{"formula": "the aqueous cleavage of the Si-N bond of Si(OSiH3)2(NH2)-NHSiH3 (a cluster model of silicon oxynitride) by HF with H3PO4", "case": "3 further explicit waters, etchant at 1 mol/L, its parts already together, associative path", "xc": "LC-ωPBE-D3(BJ)/SMD//B3LYP-D4", "remark": "this method missed its lab check; probably overstates the barrier, as another protonated group would leave first; ωB97M-V's Si-N barriers are far below those from measured etch rates", "largest free energy barrier at 25 °C measured from the reactants or any preceding minimum [kJ mol⁻¹]": 80.2, "decadic logarithm of the Eyring–Polanyi rate per bond in s⁻¹ at 25 °C with the pre-formed etchant complex at 1 mol dm⁻³": -1.3}
{"formula": "chlorinated monoclinic HfO2(-111) surface at a Cl coverage of 9.2 nm⁻²", "case": "ligand transfer Cl* + Hdmae → dmae* + HCl (dmae = 2-dimethylaminoethoxide), which hands dmae to a top Hf atom (originally bonded to 4 O and 3 Cl), 1.31 nm² supercell", "xc": "RPBE//r²SCAN+rVV10", "remark": "r2SCAN+rVV10 missed its lab check on barriers; a lower path may exist; includes the strain of a crowded layer", "activation barrier relative to the adsorbed state [eV]": 0.82, "transition-state energy relative to the separated reactants [eV]": 1.37, "overall activation barrier including product desorption (maximum energy increase from any state to a subsequent one) [eV]": 1.37}
{"formula": "fluorinated wurtzite ZnO(10-10) with 11.9 F per nm²", "case": "O atom (in C5H7O2; bonded to C, and to Zn of the surface; accepting an H bond from O) of reacted acetylacetone (enol) (split into C5H7O2 (on Zn) and H (on O)), at a coverage of 0.75/nm²", "xc": "HSE06 ΔSCF on r²SCAN+rVV10 geometries", "remark": "its lab check passed, but had no case like this; the surface is metastable, as it has a lower form; other products may be lower", "O 1s core ionization energy (relative to the vacuum level of the surface with no adsorbate, calibrated using one experimental peak) [eV]": 538.02, "O 1s BE shift from the substrate signal [eV]": 0.78}
{"formula": "EI fragmentation Cr(C6H6)(CO)3 + e⁻ → [C6H6]⁺ + Cr(CO)3 + 2e⁻ (gas phase)", "xc": "PBE0-D3(BJ)//ωB97X-D3(BJ)", "remark": "not checked against measurements; the double hybrid and the other functionals disagree; a ground state's spin is unsure", "E_th (thermochemical, 0 K) [eV]": 11.73}
{"formula": "Al1 Mo3", "sg": "Pm-3n, No. 223", "case": "freestanding 1.18 nm thick membrane with (100) surface orientation, made, 9 atomic layers thick, Al/Mo-terminated on both sides, at 300 K, current parallel to the better-conducting in-plane <100> axis", "xc": "RPBE on rescaled r²SCAN geometries", "remark": "not checked against measurements", "conductance per unit width in the ballistic limit [G₀/nm]": 12.4, "ballistic conductance per unit cross-sectional area [×10¹⁵ S/m²]": 0.808, "ballistic conductance per area normalized to the bulk value": 1.43, "(σ/τ)/(σ/τ)_bulk at equal constant τ": 1.36}
{"formula": "Al(111) (clean)", "case": "band of the Ru-C stretch of C bonded to O and Ru (mixed with the skeletal bend at C bonded to three C and Ru; skeletal bend at Ru bonded to three Al and six C; one mode per cell) at the reacting site after the step Ru(dmbd)(CO)3 → Ru(dmbd)(CO)2* + CO* (dmbd = 2,3-dimethylbutadiene), 1.1 nm² surface cell", "xc": "r²SCAN+rVV10", "remark": "the product may have lower forms", "avg. bond length (stretching bonds) [Å]": 1.890, "longitudinal interatomic force constant (Cartesian IFC) of the bond [eV/Å²]": 10.3, "participation of the named motion in the band [%]": 25}
{"formula": "Ta(HI)(NH)I4 on N-terminated ε-TaN(10-11)", "xc": "rev-vdW-DF2", "remark": "some starts fell apart, so it may be short-lived", "closest I(ads)–Ta(surf) contact [Å]": 2.95, "closest N(ads)–Ta(surf) contact [Å]": 2.13, "longest Ta-I bond length in the adsorbate [Å]": 3.13, "d_I–H of the adsorbed species [Å]": 1.66, "d_Ta–N of the adsorbed species [Å]": 1.97, "d_Ta–H of the adsorbed species [Å]": 2.13}
{"formula": "α-cristobalite SiO2(101) with 4.9 single silanols per nm²", "case": "band of the rock of CH2 bonded to C and N (mixed with the rock of CH3 bonded to C; the 2nd highest in wavenumber of 3 such; one mode per cell) at the reacting site after the step O-H* + Hf(NEt2)4 → O-Hf(NEt2)3* + HNEt2, 1.6 nm² cell", "xc": "r²SCAN+rVV10", "remark": "not checked against measurements; the product may have lower forms", "per-cell infrared absorption intensity for light polarized normal to the surface [km/mol]": 0.2}
{"formula": "Ga1 In1 O4 Zn1", "sg": "R3m, No. 160", "case": "Au_Ga defect, ordered approximant, 1×10²⁶ neutral defects/m³", "xc": "PBEsol (partly with r²SCAN force constants) + T-matrix and Boltzmann transport", "remark": "the same calculation in r2SCAN missed its lab check; the real, disordered material conducts heat much less well", "κ_ph(300 K) along c [W/(m·K)]": 12.4}
{"formula": "amorphous Si3N4 with 4.3 NH2 and 4.3 NH per nm²", "case": "etch step (*N)2(*NH)Si(NH2) + HF(g) → (*N)2(*NH)SiF + NH3(g) (HF replacing NH2, with a neighbouring group of the surface as the proton's relay), at the Si that starts bonded to N at 1.71, N at 1.71, N at 1.81 and N at 1.85 Å, whose 1.71 Å bond breaks, 1.16 nm² cell", "xc": "r²SCAN+rVV10", "remark": "a proton is already shared or passed in the adsorbed state; one patch of a glass that a learned potential made; one site of one small amorphous model; the surface is metastable, as it has a lower form", "ZPE correction to E_ads (before reaction) [eV]": 0.12}
{"formula": "c-Si", "case": "B_Si-Se_Si, total magnetic moment 0 μB for q = +1 and 1 μB for q = 0", "xc": "DD-r²SCAN", "remark": "from an extrapolated curve; such barriers missed their lab check, and real ones can be far lower", "electron capture barrier E_b (classical, CCD, initial charge state q = +1) [eV]": 1.33}
{"formula": "bare rutile TiO2(110)", "case": "C atom (in C5H7O2; bonded to O and 2 C; one of 2 alike) of reacted acetylacetone (enol) (split into C5H7O2 (on Ti) and H (on O)), coverage 0.87 per nm²", "xc": "PBEsol ΔSCF on r²SCAN+rVV10 geometries", "remark": "not checked against measurements; other products may be lower", "C 1s core-level shift (CLS) vs. C bonded to O and 2 C in gas-phase Hacac (C–O 1.25 Å, C–C 1.43–1.50 Å) [eV]": -0.06}
{"formula": "N1 Zr1", "sg": "Fm-3m, No. 225", "case": "La_Zr defect, chemical potentials bounded by the elemental phases or spontaneous vacancy formation, competing compounds not considered", "xc": "PBEsol on r²SCAN geometries", "remark": "not checked against measurements", "heat of solution of bulk lanthanum at the Zr-rich limit [eV]": 1.73, "heat of solution of bulk lanthanum at the N-rich limit [eV]": -1.24}
{"formula": "Hf1 O4 Zr1", "sg": "Cmmm, No. 65", "case": "Li_i defect", "xc": "DFT-r2SCAN", "remark": "this charge state isn't settled", "nearest-neighbour Li–O distance, charge state -1 [Å]": 1.85}
{"formula": "amorphous Ga-Zn mixed oxide with a molar Ga-to-Zn ratio of 1:5", "case": "Zn atom (bonded to 4 O; 3.83 Å from the defect) at an O vacancy (charge +2; the missing O was bonded to 1 Ga and 2 Zn; nearest metals Zn at 2.2 Å, Zn at 2.3 Å, Ga at 2.7 Å, Ga at 3.1 Å and Zn at 3.3 Å)", "xc": "DFT-r2SCAN", "remark": "such values missed their lab check; a learned potential made the glass; includes a lasting rearrangement of the glass", "QCC C_Q for Zn-67 [MHz]": 23.6, "η_Q": 0.20}
{"formula": "m-ZrO2", "case": "Cl_O-F_i, charge -1, spin 1/2, on the O site with 3 Zr at a mean 2.09 Å, about C1 symmetry, nucleus: O with 4 Zr at 2.13 to 2.23 Å, 2.17 Å from the atom with the most spin", "xc": "r²SCAN on HSE06 geometries", "remark": "in a test radical the isotropic part was over 25% off the all-electron value", "a_iso(¹⁷O) [MHz]": -1.35, "electron–nuclear dipolar coupling constant T for ¹⁷O (A∥ = A_iso + 2T) [MHz]": -2.74}
{"formula": "wurtzite AlN", "sg": "P63mc", "case": "B on Al's site next to B on Al's site, charge +1, C1 symmetry, local vibrational mode: the 2nd highest of 2", "xc": "DFT-r2SCAN", "mode kinetic energy fraction on the defect B with the shorter nearest-neighbor B–N distance": 0.59, "KE(N)/KE(mode) for N at 1.53 Å from defect B (maximum over 3 such atoms)": 0.13, "KE(N)/KE(mode) for N at 1.53 Å from defect B (2nd highest ratio of 3 such atoms)": 0.08, "mode kinetic energy fraction on N at 1.53 Å from the defect B atom (3rd highest value among 3 such neighbors)": 0.04, "tilt of the oscillation direction away from the c-axis for the defect's boron with the smaller separation from its nearest nitrogen [degrees]": 21}
{"formula": "Al1 Rh1", "sg": "Pm-3m, No. 221", "case": "substitutional Fe on the Rh sublattice at an anti-phase boundary on (110), R = 1/2[1-11], after in-plane sliding away from the ideal structure", "xc": "DFT-r2SCAN", "μ(Fe) at the nearest site to the fault plane [μ_B]": 2.50, "local magnetic moment on Fe in the bulk-like region away from the fault [μ_B]": 0.75}
{"formula": "hydroxylated rutile SnO2(110) with 4.7 terminal and 4.7 bridging OH per nm², after replacement of 0.8 OH per nm² by Br", "case": "reaction OH(surface) + HBr(g) → Br(surface) + H2O(g), 1.29 nm² supercell", "xc": "rev-vdW-DF2//r²SCAN+rVV10", "remark": "not checked against measurements; sensitive to the slab's thickness", "integral reaction energy at this coverage, averaged from zero coverage [eV]": -0.46}
{"formula": "amorphous In-Zn mixed oxide with a molar In-to-Zn ratio of 1:2", "case": "O atom (bonded to 2 In and 1 Zn at 2.00 to 2.12 Å), defect-free, melt-quenched sample 7", "xc": "LAK on r²SCAN geometries", "remark": "such values missed their lab check; a learned potential made the glass; the sign means little, as η is near 1", "¹⁷O C_Q [MHz]": 2.95}
{"formula": "oxygen vacancy with incorporated sulfur near the interface between amorphous ZrO2 and the amorphous Al2O3 beneath it", "case": "0.1 Å from interface 1 on the amorphous Al2O3 side", "xc": "HISS", "remark": "one site in one model; a metastable level in HSE06; includes a wider rearrangement of the stack; an unsure charge correction; the same calculation in HSE06 missed its lab check", "(+4/+3) charge transition level above the a-ZrO2 VBM [eV]": 2.97, "(+3/+2) charge transition level above the a-ZrO2 VBM [eV]": 2.14}
{"formula": "Int2 of Y-O bond breaking in YF2(H2O)-OY(OH)2(H2O) by H2O2 in aqueous solution (cluster model of Y2O3, O-O bond of the reagent kept)", "case": "3 further explicit waters, etchant at 1 mol/L, a path on which the metal first binds the new group; at this point: with the bond whole and a new group other than water on the metal", "xc": "ωB97M-V/SMD//B3LYP-D4", "Wiberg bond index (WBI) for the Y-O bond to the departing group": 0.49, "IAO charge on the central Y atom [e]": 1.50, "net atomic charge of the leaving O from IAO population analysis [e]": -0.83}
{"formula": "zinc blende InP", "case": "In_P defect, total magnetic moment 2 μB for q = +2 and 3 μB for q = +1", "xc": "DFT-HSE06", "remark": "the spin is unsure; such values missed their lab check", "PL band width W(0 K) for electron capture by the +2 state [eV]": 0.21}
{"formula": "Si1 Ti1", "sg": "Pnma, No. 62", "case": "B_i-V_Ti", "xc": "LAK + defect scattering theory", "remark": "not checked against measurements; only the initial slope, as a whole at.% may add far less; only metastable, as the same atoms are lower as a pair", "direction-averaged residual resistivity per atomic percent in the dilute limit [μΩ cm per at.%]": 59.4}